{"formula": "Ba3FeN3", "sg": "#176", "case": "B_N defect, 1 out of 12", "xc": "DFT-r2SCAN", "remark": "doubtful: it includes the strain energy of another functional's geometry", "substitution energy E_sub [eV]": 2.89}
{"formula": "Li4TeO5", "sg": "#2", "case": "S_O defect (site 5 of 5), 1 out of 20", "xc": "DFT-HSE06", "substitution energy E_sub [eV]": 3.40}
{"formula": "Ta3Sn", "sg": "Pm-3n", "case": "Zn substituting for Ta, 1 in 24", "xc": "MACE-MPA-0 (machine-learned potential)", "substitution energy E_sub [eV]": 0.69}
{"formula": "K2CdO2", "sg": "#60", "case": "Cs_K defect, 1 out of 16", "xc": "DFT-PBEsol", "substitution energy E_sub [eV]": 0.22}
{"formula": "Sr2Ir4InSb3", "sg": "#21", "case": "Ga_Sb defect (4-fold site), 1 out of 9", "xc": "DFT-PBEsol", "substitution energy E_sub [eV]": 0.21}
{"formula": "BaTiPt", "sg": "#129", "case": "Ni_Pt defect, 1 out of 8", "xc": "DFT-PBEsol", "remark": "doubtful: it relaxed to a cell whose proportions differ from the given one's by over 8%", "substitution energy E_sub [eV]": 1.66}
{"formula": "Mo6IrPt", "sg": "#200", "case": "Cu_Ir defect, 1 out of 4", "xc": "DFT-r2SCAN", "substitution energy E_sub [eV]": 0.69}
{"formula": "zircon-type LaVO4", "case": "Ta_La defect, 1 out of 6", "xc": "DFT (LDA)", "remark": "doubtful: it includes the strain energy of another functional's geometry", "substitution energy E_sub [eV]": 5.39}
{"formula": "GeSb2Se2Te2", "sg": "#8", "case": "S_Te defect (next to 3 Ge and 3 Sb), 1 out of 12", "xc": "MACE-MPA-0 (machine-learned potential)", "remark": "doubtful: it includes the strain energy of another functional's geometry", "substitution energy E_sub [eV]": 0.00}
{"formula": "B2 RhAl", "sg": "#221", "case": "Li_Rh defect, 1 out of 32", "xc": "DFT-HSE06", "remark": "doubtful", "substitution energy E_sub [eV]": 2.12}
{"formula": "Zr2AuAg", "sg": "#139", "case": "In_Au defect, 1 out of 8", "xc": "DFT (LDA)", "remark": "doubtful: it includes the strain energy of another functional's geometry", "substitution energy E_sub [eV]": 0.37}
{"formula": "Mg5Pt6Al", "sg": "#71", "case": "Ni_Pt defect (13-fold site), 1 out of 12", "xc": "DFT-PBEsol", "substitution energy E_sub [eV]": 1.27}